crystal	system	functional	remark	result
a-GaZnO (Ga:Zn = 2:1)	O atom (bonded to 2 Ga and 1 Zn; 3.91 Å from the defect) at interstitial H (charge -1; as a hydroxyl; nearest metals Ga at 2.4 Å, Zn at 2.5 Å, Zn at 2.6 Å, Zn at 2.6 Å and Ga at 2.7 Å)	LAK on r2SCAN geometries	such values missed their lab check; a learned potential made the glass; metals trap two of the electrons; includes a lasting rearrangement of the glass	¹⁷O NMR quadrupolar coupling parameter C_Q 5.15 MHz
amorphous phase of In-Ga-Zn-O with 1:1:4 cation stoichiometry	O atom (bonded to 1 Ga and 3 Zn at 1.83 to 2.32 Å), defect-free, melt-quenched sample 5	HSE06 on r2SCAN geometries	such values missed their lab check; a learned potential made the glass	¹⁷O NMR quadrupolar coupling parameter C_Q -2.79 MHz
a-InGaO (In:Ga = 1:5)	O atom (bonded to 2 In and 2 Ga; to 1 In and 2 Ga without the defect; 1.89 Å from the defect) at an O vacancy (charge +2; the missing O was bonded to 1 In and 2 Ga; nearest metals In at 1.9 Å, Ga at 2.0 Å, Ga at 2.6 Å, Ga at 2.7 Å and In at 3.3 Å)	LAK on r2SCAN geometries	such values missed their lab check; a learned potential made the glass; includes a lasting rearrangement of the glass	¹⁷O NMR quadrupolar coupling parameter C_Q 2.95 MHz
amorphous phase of In-Ga-Zn-O with 10:1:1 cation stoichiometry	O atom (bonded to 2 In and 1 Zn; to 3 In and 1 Zn without the defect; 3.85 Å from the defect) at an O vacancy (charge 0; the missing O was bonded to 3 In; nearest metals In at 2.1 Å, In at 2.2 Å, In at 2.8 Å, In at 3.6 Å and In at 3.6 Å)	DFT-r2SCAN	such values missed their lab check; a learned potential made the glass; it may ionize in a larger cell; includes a lasting rearrangement of the glass	¹⁷O NMR quadrupolar coupling parameter C_Q 4.14 MHz; η (EFG) 0.41
a-InGaO (In:Ga = 2:1)	O atom (bonded to 3 In and 1 Ga; 3.06 Å from the defect) at an O vacancy holding one H (charge -1; as H on metal; the missing O was bonded to 2 In and 2 Ga; nearest metals In at 1.6 Å, In at 2.0 Å, Ga at 2.2 Å, Ga at 3.0 Å and Ga at 3.3 Å)	DFT-r2SCAN	such values missed their lab check; a learned potential made the glass; it may ionize in a larger cell; metals trap two of the electrons, and in HSE06 such forms are almost never as stable as charge +1; includes a lasting rearrangement of the glass	¹⁷O NMR quadrupolar coupling parameter C_Q 2.93 MHz; η (EFG) 0.53
amorphous phase of In-Ga-Zn-O with 4:1:1 cation stoichiometry	O atom (bonded to 1 In and 2 Zn; 3.13 Å from the defect) at an O vacancy holding one H (charge -1; as H on metal; the missing O was bonded to 2 In, 1 Ga and 1 Zn; nearest metals In at 1.7 Å, Ga at 1.8 Å, Zn at 2.3 Å, In at 2.5 Å and Zn at 3.8 Å)	DFT-r2SCAN	such values missed their lab check; a learned potential made the glass; metals trap two of the electrons, and in HSE06 such forms are almost never as stable as charge +1	¹⁷O NMR quadrupolar coupling parameter C_Q 5.11 MHz; η (EFG) 0.33
a-InZnO (In:Zn = 1:2)	O atom (bonded to 4 Zn; to 5 Zn without the defect; 3.43 Å from the defect) at interstitial H (charge -1; as a hydroxyl; nearest metals Zn at 2.2 Å, Zn at 2.4 Å, Zn at 2.5 Å, Zn at 2.5 Å and Zn at 2.6 Å)	HSE06 on r2SCAN geometries	such values missed their lab check; a learned potential made the glass; it may ionize in a larger cell; metals trap two of the electrons, and in HSE06 such forms are almost never as stable as charge +1; includes a lasting rearrangement of the glass	¹⁷O NMR quadrupolar coupling parameter C_Q -2.54 MHz
amorphous phase of In-Ga-Zn-O with 1:4:1 cation stoichiometry	O atom (bonded to 1 In, 2 Ga and 1 Zn; 2.53 Å from the defect) at an O vacancy holding one H (charge -1; as H on metal; the missing O was bonded to 1 In and 2 Ga; nearest metals In at 1.7 Å, Ga at 1.9 Å, Ga at 1.9 Å, Ga at 3.2 Å and Ga at 3.6 Å)	HSE06 on r2SCAN geometries	such values missed their lab check; a learned potential made the glass; metals trap two of the electrons, and in HSE06 such forms are almost never as stable as charge +1	¹⁷O NMR quadrupolar coupling parameter C_Q -3.53 MHz
amorphous In-Zn oxide (In:Zn = 1:1)	O atom (bonded to 1 In and 2 Zn; to 2 In and 2 Zn without the defect; 3.00 Å from the defect) at an O vacancy (charge +2; the missing O was bonded to 1 In and 2 Zn; nearest metals Zn at 2.0 Å, Zn at 2.1 Å, In at 2.2 Å, Zn at 3.4 Å and Zn at 3.6 Å)	HSE06 on r2SCAN geometries	such values missed their lab check; a learned potential made the glass	¹⁷O NMR quadrupolar coupling parameter C_Q 4.24 MHz
amorphous phase of In-Ga-Zn-O with 1:2:1 cation stoichiometry	O atom (neighbours Ga at 1.82 Å (which has 4 O), Zn at 1.95 Å (3 O), Ga at 2.07 Å (6 O); 2.59 Å from the defect) at interstitial H (charge -1; as H on metal; nearest metals Ga at 1.6 Å, Zn at 2.2 Å, Zn at 2.6 Å, Ga at 3.1 Å and Ga at 3.2 Å)	HSE06 on r2SCAN geometries	such values missed their lab check; a learned potential made the glass; usually not the lowest form at this charge; includes a lasting rearrangement of the glass	¹⁷O NMR quadrupolar coupling parameter C_Q 5.60 MHz; η (EFG) 0.67
a-GaZnO (Ga:Zn = 1:1)	O atom (bonded to 2 Ga and 1 Zn; 3.38 Å from the defect) at an O vacancy holding one H (charge -1; as H on metal; the missing O was bonded to 1 Ga and 2 Zn; nearest metals Zn at 1.5 Å, Zn at 2.1 Å, Ga at 2.7 Å, Ga at 2.9 Å and Ga at 3.4 Å)	HSE06 on r2SCAN geometries	such values missed their lab check; a learned potential made the glass; metals trap two of the electrons	¹⁷O NMR quadrupolar coupling parameter C_Q 5.24 MHz
a-InZnO (In:Zn = 1:5)	O atom (bonded to 1 In and 4 Zn at 2.04 to 2.44 Å), defect-free, melt-quenched sample 3	DFT-r2SCAN	such values missed their lab check; a learned potential made the glass	¹⁷O NMR quadrupolar coupling parameter C_Q -3.96 MHz; η (EFG) 0.19
a-InZnO (In:Zn = 1:3)	O atom (bonded to 3 In and 1 Zn; 2.75 Å from the defect) at interstitial H (charge +1; as a hydroxyl; nearest metals Zn at 2.2 Å, Zn at 2.5 Å, In at 2.7 Å, In at 2.8 Å and Zn at 2.8 Å)	HSE06 on r2SCAN geometries	such values missed their lab check; a learned potential made the glass	¹⁷O NMR quadrupolar coupling parameter C_Q 2.20 MHz
amorphous In-Ga oxide (In:Ga = 1:2)	O atom (bonded to 3 Ga; 2.63 Å from the defect) at an O vacancy holding one H (charge -1; as H on metal; the missing O was bonded to 2 In and 1 Ga; nearest metals In at 1.9 Å, In at 1.9 Å, Ga at 1.9 Å, In at 3.3 Å and Ga at 3.5 Å)	HSE06 on r2SCAN geometries	such values missed their lab check; a learned potential made the glass; metals trap two of the electrons, and in HSE06 such forms are almost never as stable as charge +1	¹⁷O NMR quadrupolar coupling parameter C_Q 5.01 MHz
amorphous phase of In-Ga-Zn-O with 2:1:3 cation stoichiometry	O atom (bonded to 1 In, 1 Ga and 2 Zn; 3.12 Å from the defect) at interstitial H (charge -1; as a hydroxyl; nearest metals Zn at 2.4 Å, Ga at 2.4 Å, In at 2.6 Å, In at 2.8 Å and Zn at 3.0 Å)	HSE06 on r2SCAN geometries	such values missed their lab check; a learned potential made the glass; metals trap two of the electrons, and in HSE06 such forms are almost never as stable as charge +1	¹⁷O NMR quadrupolar coupling parameter C_Q 3.70 MHz
amorphous In-Ga-Zn oxide (In:Ga:Zn = 5:1:6)	O atom (bonded to 1 Ga and 3 Zn; 2.93 Å from the defect) at an O vacancy (charge +2; the missing O was bonded to 1 In, 1 Ga and 2 Zn; nearest metals Zn at 1.9 Å, Zn at 2.2 Å, Ga at 2.4 Å, In at 2.6 Å and Zn at 3.1 Å)	LAK on r2SCAN geometries	such values missed their lab check; a learned potential made the glass	¹⁷O NMR quadrupolar coupling parameter C_Q -3.00 MHz
a-GaZnO (Ga:Zn = 5:1)	O atom (bonded to 3 Ga; 3.33 Å from the defect) at an O vacancy (charge +2; the missing O was bonded to 3 Ga; nearest metals Ga at 2.0 Å, Ga at 2.1 Å, Ga at 2.7 Å, Ga at 2.9 Å and Ga at 3.3 Å)	LAK on r2SCAN geometries	such values missed their lab check; a learned potential made the glass; includes a lasting rearrangement of the glass	¹⁷O NMR quadrupolar coupling parameter C_Q 4.07 MHz
amorphous phase of In-Ga-Zn-O with 3:2:1 cation stoichiometry	O atom (bonded to 2 In and 1 Ga; 3.57 Å from the defect) at an O vacancy holding one H (charge +1; as H on metal; the missing O was bonded to 3 In; nearest metals In at 2.0 Å, In at 2.5 Å, In at 3.2 Å, In at 3.3 Å and Ga at 3.5 Å)	DFT-r2SCAN	such values missed their lab check; a learned potential made the glass	¹⁷O NMR quadrupolar coupling parameter C_Q 3.93 MHz; η (EFG) 0.52
a-InZnO (In:Zn = 2:1)	O atom (bonded to 4 In at 2.10 to 2.35 Å), defect-free, melt-quenched sample 6	HSE06 on r2SCAN geometries	such values missed their lab check; a learned potential made the glass	¹⁷O NMR quadrupolar coupling parameter C_Q 3.42 MHz
a-GaZnO (Ga:Zn = 1:2)	O atom (bonded to 1 Ga and 3 Zn; 3.15 Å from the defect) at interstitial H (charge +1; as a hydroxyl; nearest metals Zn at 2.3 Å, Zn at 2.4 Å, Ga at 2.5 Å, Zn at 2.8 Å and Zn at 3.0 Å)	DFT-r2SCAN	such values missed their lab check; a learned potential made the glass	¹⁷O NMR quadrupolar coupling parameter C_Q 5.32 MHz; η (EFG) 0.87
amorphous phase of In-Ga-Zn-O with 2:3:1 cation stoichiometry	O atom (bonded to 1 In and 2 Ga; 3.39 Å from the defect) at interstitial H (charge +1; as a hydroxyl; nearest metals Ga at 2.5 Å, Ga at 2.6 Å, Ga at 2.6 Å, Zn at 2.7 Å and In at 2.8 Å)	HSE06 on r2SCAN geometries	such values missed their lab check; a learned potential made the glass	¹⁷O NMR quadrupolar coupling parameter C_Q 6.07 MHz
a-InZnO (In:Zn = 5:1)	O atom (bonded to 4 In at 2.10 to 2.43 Å), defect-free, melt-quenched sample 3	DFT-r2SCAN	such values missed their lab check; a learned potential made the glass	¹⁷O NMR quadrupolar coupling parameter C_Q 4.83 MHz; η (EFG) 0.44
a-InGaO (In:Ga = 1:1)	O atom (bonded to 2 In and 1 Ga; 3.02 Å from the defect) at an O vacancy holding two H (charge +2; as one H on metal and a hydroxyl; the missing O was bonded to 2 In and 1 Ga; nearest metals Ga at 1.8 Å, In at 2.3 Å, In at 2.9 Å, In at 3.7 Å and Ga at 3.7 Å)	DFT-r2SCAN	such values missed their lab check; a learned potential made the glass	¹⁷O NMR quadrupolar coupling parameter C_Q 4.46 MHz; η (EFG) 0.34
amorphous Ga2O3	O atom (bonded to 3 Ga; 3.30 Å from the defect) at an O vacancy (charge 0; the missing O was bonded to 3 Ga; nearest metals Ga at 1.4 Å, Ga at 1.7 Å, Ga at 2.5 Å, Ga at 3.3 Å and Ga at 3.4 Å)	HSE06 on r2SCAN geometries	such values missed their lab check; a learned potential made the glass	¹⁷O NMR quadrupolar coupling parameter C_Q 7.02 MHz